First-principles data

| crystal | space group | case | theory | remark | result | experiment |
|---|---|---|---|---|---|---|
| amorphous-phase Zr2Al2O7 | - | reaction Al-O + H2 → Al-H + H-O of one molecule with one Al-O bond, scission of one typical 1.73 Å bond, first shell of attacked Al: 4 O, of departing O: 2 Al + 1 Zr, O-centered angles involving this bond 117° and 130° | r²SCAN+rVV10 | this method missed its lab check on reaction energies; a learned potential made the glass; the search is unsure in glasses with a metal; the attacked bond doesn't fully break | energy of the product minus that of the free molecule plus the empty glass 1.18 eV | - |
| Pt2Al3 | P-3m1 | free-standing 3.11 nm thick (0001) film, atomic layers: 30, termination: Al on Pt (both faces), unrelaxed first interlayer spacing: 0.97 Å, temperature: 300 K, current direction: [1-100] | DFT (r2SCAN) | not checked against measurements | G_ball/W 19.1 G₀/nm; ballistic conductance per unit cross-sectional area 0.476 ×10¹⁵ S/m²; area-normalized ballistic conductance relative to bulk 0.986; (σ/τ)/(σ/τ)_bulk at equal constant τ 0.927 | - |
| rutile tin dioxide | - | H_i–Ga_Sn center, charge +1, spin 1/2, about C1 symmetry, nucleus: Sn with 6 O at 2.02 to 2.18 Å, 2.18 Å from the atom with the most spin | DD-PBE0 on HSE06 geometries | - | atomic spin population (Voronoi partitioning) -0.006 electrons | - |
| reaction of adsorbed Ta(NH2)I3 with adsorbed H to form adsorbed Ta(NH2)I2 and HI on the N-terminated (10-11) surface of ε-TaN | - | - | harmonic transition-state theory on r²SCAN+rVV10//rev-vdW-DF2 | the same calculation in rev-vdW-DF2 missed its lab check on barriers; the path's real top is probably higher; only an estimate, as no saddle converged | base-10 logarithm of the per-site forward rate constant in s⁻¹ at 200 °C and unit coverages -10.5; base-10 logarithm of the per-site forward rate constant in s⁻¹ at 300 °C and unit coverages -6.4; base-10 logarithm of the per-site forward rate constant in s⁻¹ at 400 °C and unit coverages -3.5; log10 of the reverse rate constant in s⁻¹ at 300 °C, per site at unit coverages 11.7 | - |
| ordered GeSe0.25S0.75 | P-1 | Ni_Ge, ordered alloy, 2i site 3-fold coordinated by S, average bond length 2.44 Å, elemental reservoirs | rev-vdW-DF2 with HSE06 band edges | not checked against measurements | formation energy (EF = Eg/2) 0.77 eV; thermodynamically stable charge state at EF = E_VBM + Eg/2 -1 e | - |
| β-Ga2O3 | C2/m | S on O's site next to Zn on Ga's site, charge +3, at a 6-fold site of Ga and a 4-fold site of O, C1 but nearly Cs symmetry, local vibrational mode: the 2nd highest of 2, an asymmetric O-S-O stretch | PBEsol at r²SCAN's lattice | its lab check passed, but had no case like this | ν_harm 874 cm-1 | - |
| amorphous InGaZnO4 of low density (5.53 g/cm³) | - | O atom (neighbours Ga at 1.86 Å (which has 4 O), In at 2.10 Å (4 O), In at 2.14 Å (5 O)), defect-free, quenched sample 6, 1 eV broadening, energy scale calibrated to ZnO's measured peak | r²SCAN with half a core hole | not checked against measurements; a learned potential made the glass | cross-section at the top of the only O K-edge NEXAFS peak 1.26 Mb | - |
| MoOI3* → MoOI2* + I* on the Mo/Si-terminated (110) surface of tetragonal MoSi2 | - | - | harmonic transition-state theory on r²SCAN+rVV10//rev-vdW-DF2 | the same calculation in rev-vdW-DF2 missed its lab check on barriers | lg(k_fwd/s⁻¹) at 200 °C 10.7; lg(k_fwd/s⁻¹) at 300 °C 11.0; lg(k_fwd/s⁻¹) at 400 °C 11.2; log10 of the reverse rate constant in s⁻¹ at 300 °C, per site at unit coverages 12.0 | - |
| aqueous-phase [RhCl(OH)(H2O)4]+ | - | S = 0 state in an octahedral environment | B3LYP-D4/C-PCM with no outer waters | - | internuclear distance between the most positively charged H and the O bonded to it 0.975 Å; zero-point energy 307.4 kJ mol⁻¹; number of atoms coordinated to Rh 6 | - |
| amorphous In-Zn oxide (In:Zn = 2:1) | - | O atom (bonded to 2 In and 2 Zn at 1.89 to 2.21 Å), defect-free, quenched sample 6 | HSE06 on r²SCAN geometries | such values missed their lab check; a learned potential made the glass | oxygen-17 quadrupolar coupling C_Q 2.74 MHz | - |
| wurtzite zinc oxide | P63mc | Ag_Zn, charge-state-specific ground-state geometry | DD-r²SCAN | not checked against measurements | charge-state transition level (-/0) referenced to the VBM 1.54 eV; pressure coefficient of the (0/-1) transition level relative to the valence band maximum 2 meV/GPa; pressure coefficient of the depth of the (0/-1) charge transition level below the conduction band edge 14 meV/GPa | ZnO (P63mc): defect level above the valence band = 200 meV, or 0.2 eV (for Ag, acceptor, approximate) |
| amorphous Ga-Zn oxide (Ga:Zn = 2:1) | - | O atom (bonded to 2 Ga and 1 Zn; 2.80 Å from the defect) at an O vacancy (charge +2; the missing O was bonded to 2 Ga and 1 Zn; nearest metals Ga at 1.8 Å, Zn at 2.3 Å, Ga at 2.4 Å, Ga at 3.1 Å and Ga at 3.1 Å) | DFT (r2SCAN) | not checked against measurements; a learned potential made the glass; without the cell's charged background, about 0.2 eV higher per unit of positive charge; with the core hole its sign may differ | O 1s BE shift (initial state only) vs. mean O BE of the defect-free film 0.44 eV; initial-state O 1s core-level binding energy shift relative to the same atom in the defect-free structure 0.09 eV | - |
| (100) HfF4 surface | - | ligand transfer F* + Zn(C2H5)2 → C2H5* + ZnF(C2H5), which hands C2H5 to a top Hf atom (originally bonded to 6 F), 1.52 nm² supercell | r²SCAN+rVV10 | - | ZPE(TS) − ZPE(adsorbed state) -0.01 eV; zero-point correction to the apparent activation barrier, measured from the separated reactants 0.02 eV; zero-point correction to the adsorption energy before reaction 0.03 eV; ΔZPE of reaction (separated reactants → separated products) 0.00 eV | - |
| the reactant complex of the gas-phase oxidative addition Cu(acac) + HCl → CuH(acac)Cl | - | singlet; acac: acetylacetonate | ωB97X-D3(BJ) | - | S − ΣS(free reactants) at 298 K, 1 bar -124.0 J/(mol K); Hirshfeld charge of the first reactant fragment -0.12 e | - |
| molybdenum phosphide | P-6m2 | vacancy-mediated migration of scandium, substituting for Mo, as a complex with a vacant Mo site | PBEsol on r²SCAN geometries | not checked against measurements; a structure wasn't relaxed in its final electronic state | vacancy–solute binding energy, positive for attraction 0.07 eV | - |
| TiN(100) surface without adsorbates | - | reaction MgCp2 → Mg(C5H5)* + C5H5* (dissociative adsorption), 1.16 nm² supercell | RPBE//r²SCAN+rVV10 | r2SCAN+rVV10 missed its lab check on barriers; a higher saddle may lie on the way; a lower path may exist; a structure isn't fully relaxed; the saddle covers only a later part of the step; the saddle may be that of another motion | activation barrier from the start of the path 0.48 eV; apparent activation energy (TS relative to the separated reactants) 1.40 eV; Ea,overall (largest energy increase from any state to a later one) 1.40 eV | - |
| wurtzite aluminum nitride | P63mc | Li_Al–B_Al center, charge -2, atom: B with 4 N at 1.54 to 1.74 Å, part of the defect | PBEsol ΔSCF on r²SCAN geometries | such values missed their lab check, which had only other elements | B 1s core-level binding energy shift relative to substitutional B on the Al site in charge state 0 -1.20 eV | - |
| scission of the Si–P linkage in SiF3–PH2 (cluster representing Si:P) by the HF2⁻ anion in water | - | with 3 extra explicit water molecules and 1 M etchant, via an associative route | LC-ωPBE-D3(BJ)/SMD//B3LYP-D4 | this method missed its lab check; the change with temperature is unreliable; rough, as its top isn't a saddle | log10 k (Eyring, per bond, k in s⁻¹, 80 °C, 1 M etchant) 6.4 | - |
| Cl-terminated Ge(100)-(2×1) (one Cl on each dimer atom) after adsorption of 12.5 O per nm² | - | 1.28 nm² supercell | HSE06//r²SCAN+rVV10 | a rebuilt layer, which a real surface needn't reach; r2SCAN+rVV10 missed its lab check on level shifts | Ev of the slab's upper half relative to E_vac -6.41 eV; lowest unoccupied eigenvalue of the upper half of the slab, aligned to the vacuum level -4.62 eV | - |
| monoclinic ZrO2 | P21/c | N on O's site, on the O site with 3 Zr neighbours at a mean 2.09 Å, net spin 0 μB at charge +5 and 1 μB at charge +4 | DFT (r2SCAN) | it has rearranged away from the named sites; a lower electronic state was found; such energies were too low in their lab check | vertical transition energy for radiative electron capture, initial charge state +5 2.78 eV | - |
| pristine tantalum (110) substrate | - | Si atom (in ClSi; bonded to Cl, and to 4 Ta of the surface) of reacted Si2Cl6 (split into ClSi (on Ta), 5 × Cl (on Ta) and Si (on Ta)), surface concentration Γ = 0.81 nm⁻² | PBEsol ΔSCF on r²SCAN+rVV10 geometries | its lab check passed, but had no case like this; other products may be lower | EB(Si 2p3/2) (EF = 0, calibrated to one experimental line) 99.13 eV | - |
| anatase TiO2 | I41/amd | N migration by the interstitial mechanism, path: the lowest for long-range travel within one plane, charge -1 | DFT (r2SCAN) | not checked against measurements | lowest principal component of the activation elastic dipole tensor, transition state minus the orientation average of the ground state (positive if the crystal expands) -4.7 eV; middle principal value of the elastic dipole difference between the transition state and the orientational average of the ground state, positive for expansion -1.1 eV; largest principal value of the saddle-point elastic dipole tensor relative to the orientationally averaged ground-state dipole tensor (positive for lattice expansion) 3.3 eV | - |
| α-tin monoxide | P4/nmm | Pt_i | DD-RSH-CAM | a lower state may be missing; a further charge may be stable; a charge may not be stable; this method missed its lab check | highest stable charge q 1 e; minimum stable charge q_min 0.00 e | - |
| Al3Ir | P63/mmc | free-standing 0.77 nm thick (0001) film, 6 atomic layers, Al termination top and bottom, bulk-truncated d12 = 1.32 Å to the mixed Al/Ir layer, 300 K, I ∥ [11-20] | PBEsol on rescaled r²SCAN geometries | not checked against measurements | ballistic-limit G/W (chemical potential shift Δμ = -0.2 eV) 5.02 G₀/nm; ballistic-limit G/W (chemical potential shift Δμ = -0.1 eV) 5.79 G₀/nm; ballistic-limit G/W (chemical potential shift Δμ = +0.1 eV) 5.09 G₀/nm; ballistic-limit G/W (chemical potential shift Δμ = +0.2 eV) 4.84 G₀/nm | - |